At the MS2 level, MgSnTe2 (P4/nmm) (remark: doubtful: it includes the strain energy of another functional's geometry) shows a heat of formation of -0.55 eV per atom.
According to r²SCAN, Zr6PtSn (Pm-3) has an average volume per atom of 21.1 Å³ per atom.
At the PBEsol+U level, Gd2AgZn (P4/mmm) (+2% biaxial strain in the (001) plane, other dimensions held) shows a magnetization M of 3.73 μ_B/atom.
According to HSE, SnMg4O5 (I4/mmm) (remark: doubtful: it includes the strain energy of another functional's geometry) has a heat of formation of -2.18 eV per atom.
At the HSE level, Hf5Pt3 (P-4m2) (remark: doubtful: it includes the strain energy of another functional's geometry) shows a heat of formation of -0.82 eV per atom.
At the EAM (force field) level, B11 TiCu (+0.75% shear strain between [001] and [100]) shows a strain energy of 0.164 meV/atom and a shear component of the stress tensor of 0.546 GPa.
At the LDA level, In2ScAl5N8 (Cm) shows an average volume per atom of 11.8 Å³ per atom.
At the PET-MAD-S 1.6 (machine-learned potential) level, IrSbTe (P21/c) shows a heat of formation of -0.48 eV per atom.